Simulation summary

Bi5La3Mg (P6_3/mcm), lead replacing bismuth (8-fold site), 1 out of 20
functional: r²SCAN+rVV10
substitution energy E_sub: 0.46 eV

PbSe2Sn (P2/m), phosphorus replacing selenium (site 4 of 4), 1 out of 16
functional: MS0
remark: doubtful: it includes the strain energy of another functional's geometry
substitution energy E_sub: 1.03 eV

ordered W0.5Mo2.5Al (P-4m2), titanium replacing tungsten, 1 out of 4
functional: DFT (PBEsol)
substitution energy E_sub: -0.62 eV

LuRhSn (P31m), Cu substituting for Rh (next to 6 Lu and 3 Sn), 1 in 9
functional: DFT (PBEsol)
substitution energy E_sub: 0.84 eV

LiNaPo (P4/nmm), cadmium replacing lithium, 1 out of 8
functional: TM
remark: doubtful: it includes the strain energy of another functional's geometry
substitution energy E_sub: 2.09 eV

BiPd2Te3 (P-3m1), phosphorus replacing tellurium, 1 out of 18
functional: hybrid DFT (HSE06)
substitution energy E_sub: 0.83 eV

Cu3Au-type Ni3Sn, arsenic replacing tin, 1 out of 8
functional: DFT (r2SCAN)
substitution energy E_sub: 0.03 eV

Al2LaNiRh (Cmme), copper replacing rhodium, 1 out of 6
functional: DFT (r2SCAN)
substitution energy E_sub: 1.64 eV

Sc2SeS (P63/mmc), P substituting for Se, 1 in 8
functional: hybrid DFT (HSE06)
substitution energy E_sub: 0.22 eV

S7SeVW3 (P3m1), antimony replacing selenium, 1 out of 4
functional: MACE-MPA-0 (machine-learned potential)
remark: doubtful: it includes the strain energy of another functional's geometry
substitution energy E_sub: 1.33 eV

As5Ga6In2Sb3 (P3m1), tin replacing antimony (next to 1 Ga and 3 In), 1 out of 9
functional: r²SCAN+D3(BJ)-ATM
substitution energy E_sub: 0.51 eV

As3Se4, Sb substituting for As (site 1 of 2) in a sheet, 1 in 12
functional: GAM
remark: doubtful: it includes the strain energy of another functional's geometry
substitution energy E_sub: -0.43 eV

CaIrP (P2_13), cobalt replacing iridium, 1 out of 8
functional: AM05
remark: doubtful: it includes the strain energy of another functional's geometry
substitution energy E_sub: 0.46 eV

K3O9ScTa2 (P-3m1), tungsten replacing tantalum, 1 out of 6
functional: DFT (PBEsol)
substitution energy E_sub: 0.13 eV

AsNi5Te2, bismuth replacing arsenic in a sheet, 1 out of 4
functional: DFT (r2SCAN)
remark: doubtful: the reference from which the result counts may be unsound
substitution energy E_sub: 0.71 eV

SC16 AsGa, phosphorus replacing arsenic, 1 out of 16
functional: WC
remark: doubtful: it includes the strain energy of another functional's geometry
substitution energy E_sub: -0.08 eV

D019 Ir3W, lutetium replacing tungsten, 1 out of 6
functional: optB86b-vdW
remark: doubtful: it includes the strain energy of another functional's geometry
substitution energy E_sub: -1.18 eV

thortveitite-type Ge2In2O7 (C2/m), silicon replacing germanium, 1 out of 6
functional: DFT-LDA
remark: doubtful: it includes the strain energy of another functional's geometry
substitution energy E_sub: -3.86 eV

Au6Cu5 (Immm), silver replacing gold (next to 5 Au and 6 Cu), 1 out of 18
functional: DFT (r2SCAN)
substitution energy E_sub: 0.19 eV

A15 AuZr3, indium replacing gold, 1 out of 8
functional: PET-MAD-S 1.6 (machine-learned potential)
substitution energy E_sub: 0.39 eV

Pt2Si (I4/mmm), rhodium replacing silicon, 1 out of 8
functional: hybrid DFT (HSE06)
remark: doubtful: it includes the strain energy of another functional's geometry
substitution energy E_sub: 4.06 eV

Ag3Al (C2/m), Pb substituting for Al, 1 in 8
functional: r²SCAN+SOC
remark: doubtful: it includes the strain energy of another functional's geometry
substitution energy E_sub: 0.89 eV

B6As5Sb (Pm), Ga substituting for B (site 6 of 6), 1 in 24
functional: DFT-LDA
remark: doubtful: it includes the strain energy of another functional's geometry
substitution energy E_sub: 0.66 eV

ordered Sn0.1Ge0.3Si0.6 (R3m), arsenic replacing silicon (site 6 of 6), 1 out of 42
functional: MACE-MPA-0 (machine-learned potential)
remark: doubtful
substitution energy E_sub: 0.22 eV